{"compound": "SrLaPdIn", "space_group": "F-43m, #216", "method": "PET-MAD-S 1.6 (machine-learned potential)", "remark": "without LO-TO splitting", "highest Γ-point phonon frequency [cm-1]": 131}